DFT results

ωB97X-D3(BJ) predicts that gaseous Ti(SiMe3)(OMe)3 (name: trimethoxo(trimethylsilyl)titanium) has a distance between Ti and Si of 2.518 Å, a distance from central Ti to ligand O of 1.787 Å, an angle between two Ti–O bonds of 118 ° and an O–Ti–Si valence angle of 98 °.